Compound	Symmetry	Functional	Net magnetic moment [μB/atom]
SrCuCo₂F₈	Cmmm	PBEsol+SOC	0.58
Fe₂Pd₈Au	C2/m	HSE12	0.86